Computed values

ζ-niobium pentoxide, B in an interstitial position, growth conditions chosen to minimise the dopant's formation energy, B chemical potential -1.87 eV referenced to the element
functional: r2SCAN with HSE06 band edges + a polaron self-interaction correction
remark: a lower state may be missing; not checked against measurements
formation energy with Fermi level at valence band top (charge +2): -5.56 eV

anatase TiO2 (I41/amd), Cl on O's site, in the growth that favours it most, with chemical potentials relative to the elements of -1.9 eV for Cl and -3.99 eV for O
functional: r2SCAN with HSE06 band edges + a hydrogenic model with r2SCAN's band mass
remark: not converged with the cell's size; not checked against measurements
formation energy with Fermi level at valence band top (charge 0): 1.79 eV

zinc-blende Ge0.5Si0.5, Ce at the Ge position, atoms exchanged with reservoirs of the pure elements
functional: DFT-HSE06
remark: not converged with the cell's size; a hybrid suits this metal reservoir poorly; not checked against measurements
formation energy with Fermi level at valence band top (charge +1): 1.19 eV

3C-SiC (F-43m), As on C's site, in the growth that favours it most, with chemical potentials relative to the elements of -0.09 eV for As and -0.43 eV for C
functional: r2SCAN with HSE06 band edges + a hydrogenic model with r2SCAN's band mass
remark: not converged with the cell's size; not checked against measurements
formation energy with Fermi level at valence band top (charge 0): 3.36 eV

CuAu-ordered Ga0.5Al0.5As, Mg at the Al position, ordered alloy, under the most favorable growth conditions for the defect, Δμ_Mg = -1.28 eV and Δμ_Al = -1.19 eV relative to the elemental phases
functional: r2SCAN with HSE06 band edges
remark: not checked against measurements
formation energy with Fermi level at valence band top (charge -1): 1.31 eV
formation energy with Fermi level in mid gap: 0.39 eV

ordered Ge0.25Si0.75 (P-4m2, no. 115), Mg at the Ge position, ordered alloy, under the most favorable growth conditions for the defect, Δμ_Mg = -0.53 eV and Δμ_Ge = 0 eV relative to the elemental phases
functional: r2SCAN with HSE06 band edges
remark: not checked against measurements
formation energy with Fermi level at valence band top (charge 0): 3.38 eV
formation energy with Fermi level at valence band top (charge -1): 3.63 eV
formation energy with Fermi level at valence band top (charge -2): 4.39 eV
formation energy with Fermi level in mid gap: 3.17 eV

ordered Ga0.125Al0.875N (Cm, no. 8), As at the N position, ordered alloy, substitution at a 2a site surrounded by 3 aluminum and 1 gallium atoms on average 1.91 Å away, grown to best favour this substitution, with arsenic and nitrogen chemical potentials of -0.9 and -1.3 eV referenced to the pure elements
functional: r2SCAN with HSE06 band edges
remark: an unsure finite-size correction; not checked against measurements
formation energy with Fermi level at valence band top (charge +6): 2.53 eV
formation energy with Fermi level at valence band top (charge +3): 3.23 eV

alpha-SnO (P4/nmm), H on O's site, in the growth that favours it most, with chemical potentials relative to the elements of -0.71 eV for H and -2.93 eV for O
functional: r2SCAN+rVV10 with HSE06 band edges + a hydrogenic model with r2SCAN's band mass
remark: an unsure finite-size correction; not checked against measurements
formation energy with Fermi level at valence band top (charge 0): 1.86 eV

α-TeO2 (P41212), interstitial C, in the growth that favours it most, with chemical potentials relative to the elements of -0.92 eV for C
functional: r2SCAN with HSE06 band edges
remark: a lower state may be missing; not checked against measurements
formation energy with Fermi level at valence band top (charge +4): -5.12 eV
formation energy with Fermi level at valence band top (charge +3): -3.00 eV
formation energy with Fermi level at valence band top (charge +2): -1.14 eV
formation energy with Fermi level at valence band top (charge +1): 2.08 eV
formation energy with Fermi level at valence band top (charge 0): 4.16 eV
formation energy with Fermi level at valence band top (charge -1): 7.24 eV

hexagonal La2O3 (P-3m1), Mo on La's site, in the growth that favours it most, with chemical potentials relative to the elements of 0 eV for Mo and -3.86 eV for La
functional: r2SCAN with HSE06 band edges
remark: not checked against measurements
formation energy with Fermi level at valence band top (charge +3): -6.85 eV
formation energy with Fermi level at valence band top (charge +2): -4.30 eV
formation energy with Fermi level at valence band top (charge +1): -1.14 eV
formation energy with Fermi level at valence band top (charge 0): 2.89 eV
formation energy with Fermi level at valence band top (charge -1): 6.43 eV
formation energy with Fermi level at valence band top (charge -2): 10.62 eV

alpha-alumina (R-3c, no. 167), P in an interstitial position, growth conditions chosen to minimise the dopant's formation energy, P chemical potential 0 eV referenced to the element
functional: r2SCAN with HSE06 band edges
remark: a lower state may be missing; not converged with the cell's size; not checked against measurements
formation energy with Fermi level at valence band top (charge +2): 0.95 eV
formation energy with Fermi level at valence band top (charge +1): 4.86 eV
formation energy with Fermi level at valence band top (charge -1): 16.10 eV
formation energy with Fermi level at valence band top (charge -2): 23.73 eV
formation energy with Fermi level at valence band top (charge -3): 30.23 eV

ferroelectric orthorhombic zirconia, Al in an interstitial position, growth conditions chosen to minimise the dopant's formation energy, Al chemical potential -0.5 eV referenced to the element
functional: r2SCAN with HSE06 band edges
remark: a lower state may be missing; not checked against measurements
formation energy with Fermi level at valence band top (charge +3): -8.46 eV
formation energy with Fermi level at valence band top (charge +1): 0.28 eV
formation energy with Fermi level at valence band top (charge 0): 4.92 eV
formation energy with Fermi level at valence band top (charge -1): 9.62 eV
formation energy with Fermi level in mid gap: -0.22 eV